[a collision-limit estimate on ωB97M-V//PBE0-D3(BJ)] gas-phase reaction InHEt2 → InHEt + Et (remark: not checked against measurements): upper-limit estimate of log10(k∞ / s⁻¹) at T = 200 °C = -7.4, upper-limit estimate of log10(k∞ / s⁻¹) at T = 300 °C = -2.6, upper-limit estimate of log10(k∞ / s⁻¹) at T = 400 °C = 0.7